Simulation summary

compound; symmetry; theory; remark; isotropic aggregate V_S [km s⁻¹]; elastic Debye temperature θ_D [K]
SrEu3Mg4Bi8; Amm2; MACE-MPA-0 (machine-learned potential); -; 1.703; 177.7
Ba2Y2SbAs; Cmcm; MACE-MPA-0 (machine-learned potential); -; 1.809; 183.9
Bi7 Pb1 Ru4; Cm, #8; PBEsol; -; 1.984; 230.0
Ba4Ni7PtP12; P-1; PET-OMat-S (machine-learned potential); -; 2.603; 316.5
O8 Sc1 Ta2 Y1; P2, #3; SevenNet-0 (machine-learned potential); -; 2.807; 402.7
Ca6 Si5 Sn1 Sr6; P-6, #174; PET-MAD-S 1.6 (machine-learned potential); -; 2.797; 293.7
ZrTiCo2Ge2; Pmn21; PET-OMat-S (machine-learned potential); -; 3.187; 431.0
Ca2Pd2TeSeO12; C2; SevenNet-l3i5 (machine-learned potential); -; 2.964; 416.4
Mo3 Pt8 W1; C2/m, #12; PET-OMAD-S (machine-learned potential); -; 2.646; 357.7
Al1 Co2 Fe1; I4/mmm, #139; r2SCAN; -; 4.027; 593.0
Mo1 O12 Ru1 Sr4 Ti2; I4/mmm, #139; PBEsol; -; 4.224; 612.6
Al2 Cr1 Fe1 Mg2 O8; Imm2, #44; rigid-ion Morse (force field); not the ground state; 3.942; 619.7